At the DD-RSH-CAM level, interstitial Al in Ge4SeS3 (space group P-1) (an ordered alloy) shows a distance from the Al atom to its nearest neighbour, S (charge +3) of 2.25 Å and a distance from the Al atom to its nearest neighbour, S (charge +1) of 2.24 Å.